According to optB88-vdW//rev-vdW-DF2, the reaction Pt(CH3)2(cod)(g) + 1/2 CH3OH(g) → Pt(s) + 5 C2H2(g) + 1/2 CO(g) + 5 H2(g) (cod: 1,5-cyclooctadiene) (remark: this method missed its lab check, putting depositions too far uphill) has an electronic reaction energy of 13.02 eV, a reaction free energy with each gas at 1 bar (200 °C) of 5.19 eV, a reaction free energy with each gas at 1 bar (300 °C) of 3.87 eV and a reaction free energy with each gas at 1 bar (400 °C) of 2.52 eV. At the rev-vdW-DF2 level, the reaction MoCp2Cl2(g) + 10/9 O3(g) → Mo(s) + 4/3 CpH(g) + 10/3 CO(g) + 2 HCl(g) (remark: this method missed its lab check, putting depositions too far uphill) shows an electronic reaction energy of -3.17 eV, a reaction free energy with each gas at 1 bar (200 °C) of -7.07 eV, a reaction free energy with each gas at 1 bar (300 °C) of -7.79 eV and a reaction free energy with each gas at 1 bar (400 °C) of -8.51 eV. At the RPBE//rev-vdW-DF2 level, the reaction Sc(Me-amd)3(g) + 13/2 SiCl4(g) → ScSi(s) + 11/2 SiCl2(g) + 3 C2H2(g) + 6 HCN(g) + 15 HCl(g) (Me-amd: N,N'-dimethylacetamidinate) (remark: this method missed its lab check, putting depositions too far uphill) shows an electronic reaction energy of 35.69 eV, a reaction free energy with each gas at 1 bar (200 °C) of 16.84 eV, a reaction free energy with each gas at 1 bar (300 °C) of 13.45 eV and a reaction free energy with each gas at 1 bar (400 °C) of 10.05 eV. At the optB88-vdW//rev-vdW-DF2 level, the reaction Ir(hfac)(CO)2(g) + 15/4 O2(g) → Ir(s) + 5/2 CF2O(g) + 9/2 CO2(g) + HF(g) (hfac: hexafluoroacetylacetonate) (remark: this method missed its lab check, putting depositions too far uphill) shows an electronic reaction energy of -16.37 eV, a reaction free energy with each gas at 1 bar (200 °C) of -18.66 eV, a reaction free energy with each gas at 1 bar (300 °C) of -19.12 eV and a reaction free energy with each gas at 1 bar (400 °C) of -19.59 eV. At the RPBE//rev-vdW-DF2 level, the reaction TiBr4(g) + 2 SiH3Cl(g) → TiSi2(s) + 4 HBr(g) + 2 HCl(g) (remark: this method missed its lab check, putting depositions too far uphill) shows an electronic reaction energy of 4.56 eV, a reaction free energy with each gas at 1 bar (200 °C) of 2.75 eV, a reaction free energy with each gas at 1 bar (300 °C) of 2.40 eV and a reaction free energy with each gas at 1 bar (400 °C) of 2.05 eV. At the RPBE//rev-vdW-DF2 level, the reaction 3/2 [RhCl(CO)2]2(g) + 11/2 SiH4(g) → Rh3Si4(s) + 3/2 SiCl2(g) + 6 CO(g) + 11 H2(g) (remark: this method missed its lab check, putting depositions too far uphill) shows an electronic reaction energy of 0.16 eV. At the RPBE//rev-vdW-DF2 level, the reaction 5 MoCl4(g) + 32 SiHCl3(g) → Mo5Si3(s) + 29 SiCl4(g) + 16 H2(g) (remark: this method missed its lab check, putting depositions too far uphill) shows an electronic reaction energy of -10.87 eV, a reaction free energy with each gas at 1 bar (200 °C) of -12.02 eV, a reaction free energy with each gas at 1 bar (300 °C) of -12.15 eV and a reaction free energy with each gas at 1 bar (400 °C) of -12.28 eV. According to optB88-vdW//rev-vdW-DF2, the reaction Cu(hfac)(vtms)(g) + 11/6 [AlH(CH3)2]3(g) → CuAl2(s) + AlH2(hfac)(g) + 5/2 Al(CH3)3(g) + vtms(g) + 7/2 CH4(g) (hfac: hexafluoroacetylacetonate, vtms: vinyltrimethylsilane, SiC5H12) (remark: this method missed its lab check, putting depositions too far uphill) has an electronic reaction energy of -1.02 eV, a reaction free energy with each gas at 1 bar (200 °C) of -4.33 eV, a reaction free energy with each gas at 1 bar (300 °C) of -5.02 eV and a reaction free energy with each gas at 1 bar (400 °C) of -5.68 eV. According to optB88-vdW//rev-vdW-DF2, the reaction 1/2 [Cu(iPr-amd)]2(g) + 7/6 AlCl3(g) → Cu(s) + 7/6 AlCl(g) + CH3CH(CH3)NCHCH3(g) + 2/3 CH2CCH2(g) + HCN(g) + 7/3 HCl(g) (iPr-amd: N,N'-diisopropylacetamidinate) (remark: this method missed its lab check, putting depositions too far uphill) has an electronic reaction energy of 7.51 eV, a reaction free energy with each gas at 1 bar (200 °C) of 3.57 eV, a reaction free energy with each gas at 1 bar (300 °C) of 2.85 eV and a reaction free energy with each gas at 1 bar (400 °C) of 2.14 eV. According to RPBE//rev-vdW-DF2, the reaction Ru(acac)3(g) + 69/4 O2(g) → Ru(s) + 15 CO2(g) + 21/2 H2O(g) (acac: acetylacetonate) (remark: this method missed its lab check, putting depositions too far uphill) has an electronic reaction energy of -71.13 eV, a reaction free energy with each gas at 1 bar (200 °C) of -75.47 eV, a reaction free energy with each gas at 1 bar (300 °C) of -76.42 eV and a reaction free energy with each gas at 1 bar (400 °C) of -77.37 eV. According to RPBE//rev-vdW-DF2, the reaction Ni(tmeda)Cl2(g) + H2O2(g) → Ni(s) + tmeda(g) + O2(g) + 2 HCl(g) (tmeda: tetramethylethylenediamine) (remark: this method missed its lab check, putting depositions too far uphill) has an electronic reaction energy of 1.55 eV, a reaction free energy with each gas at 1 bar (200 °C) of -0.24 eV, a reaction free energy with each gas at 1 bar (300 °C) of -0.55 eV and a reaction free energy with each gas at 1 bar (400 °C) of -0.85 eV. According to optB88-vdW//rev-vdW-DF2, the reaction MoI4(g) + 6 Si2Cl6(g) → MoSi2(s) + 6 SiCl4(g) + 4 SiCl3I(g) (remark: this method missed its lab check, putting depositions too far uphill) has an electronic reaction energy of -2.54 eV, a reaction free energy with each gas at 1 bar (200 °C) of -4.19 eV, a reaction free energy with each gas at 1 bar (300 °C) of -4.49 eV and a reaction free energy with each gas at 1 bar (400 °C) of -4.77 eV.